Bi2MgRhO6 in P21/c; r²SCAN; bulk modulus 109 GPa
Cs6Au2BrCl3 in C2/m, #12; r2SCAN+rVV10; average Cs Bader charge 0.83 e; average Au Bader charge -0.78 e; average Br Bader charge -0.83 e; average Cl Bader charge -0.85 e